Simulation summary

We ran transition-state theory on r2SCAN+rVV10 on MoCl5 adsorbed on a full inhibitor layer of aniline (bound by aniline + OH* → C6H6N* + H2O; 4.6 per nm²) on hydroxylated monoclinic HfO2(-111) surface with 2.3 terminal and 2.3 bridging OH groups per nm² (1.31 nm² periodic slab model) (remark: not checked against measurements; with estimated vibrations) and found that its Arrhenius activation energy for molecular desorption (400 °C) is 0.53 eV, its log10 of the pre-exponential for desorption of the adsorbed molecule without reaction, in s⁻¹, at 400 °C is 16.5, its log10 of the rate coefficient for molecular desorption in s⁻¹ at 250 °C is 11.4 and its log10 of the rate coefficient for molecular desorption in s⁻¹ at 400 °C is 12.6. We ran transition-state theory on rev-vdW-DF2//r2SCAN+rVV10 on Mo(C6H6)2 adsorbed on a full inhibitor layer of butanethiol (bound by BuSH → C4H9S* + ½ H2; 6.1 per nm²) on clean W(110) surface (1.48 nm² periodic slab model) (remark: not checked against measurements; a structure isn't fully relaxed; with estimated vibrations) and found that its Arrhenius activation energy for molecular desorption (250 °C) is 0.39 eV, its log10 of the rate coefficient for molecular desorption in s⁻¹ at 150 °C is 11.8 and its log10 of the rate coefficient for molecular desorption in s⁻¹ at 250 °C is 12.7. We ran transition-state theory on rev-vdW-DF2//r2SCAN+rVV10 on triisobutylaluminium adsorbed on a full inhibitor layer of (dimethylamino)trimethylsilane (bound by SiMe3(NMe2) + H* → SiC3H9* + C2H7N; 0.7 per nm²) on methylated amorphous SiO2 as a model for SiOCH, with 2.8 Si–CH3 nm⁻² and 1.4 OH nm⁻² (1.45 nm² periodic slab model) (remark: not checked against measurements; one patch of a glass that a learned potential made; the slab may have a lower form; with estimated vibrations) and found that its Arrhenius activation energy for molecular desorption (250 °C) is 0.68 eV, its log10 of the rate coefficient for molecular desorption in s⁻¹ at 150 °C is 11.3 and its log10 of the rate coefficient for molecular desorption in s⁻¹ at 250 °C is 12.8. When MoCl5 adsorbed on a full inhibitor layer of 1,2-ethanedithiol (bound by ethanedithiol → C2H5S2* + ½ H2; 3.4 per nm²), less one molecule per cell, on clean TiN(100) (1.78 nm² periodic slab model) is calculated with transition-state theory on rev-vdW-DF2//r2SCAN+rVV10 (remark: not checked against measurements; the reference layer relaxed to a lower form; with estimated vibrations), the Arrhenius activation energy for molecular desorption (400 °C) is 3.10 eV, the log10 of the rate coefficient for molecular desorption in s⁻¹ at 250 °C is -10.6, the log10 of the rate coefficient for molecular desorption in s⁻¹ at 400 °C is -3.9 and the log10 of the rate coefficient for molecular desorption in s⁻¹ at 550 °C is 0.3.